Computed values

RPBE ΔSCF on r2SCAN+rVV10 geometries predicts that an F atom (bonded to Ir of the surface; F-surface Ir 2.00 Å; one of 2 alike) of reacted NF3 (split into NO (with O from the slab, with no bond to the surface) and 3 × F (on Ir)) on (2×2) phase of fcc-site O on Ir(111) at 1/4 ML coverage (adsorbate coverage of 0.98 per nm²) (remark: not checked against measurements; other products may be lower) has a F 1s binding energy plus the adsorbate-free surface's work function minus the 1s binding energy of F bonded to N in gaseous NF3 of -6.74 eV.

RPBE + defect scattering theory gives the point defect H(i) in Cu [Fm-3m] a residual resistivity increase per at.% of defects, dilute limit of 1.43 μΩ cm per at.%.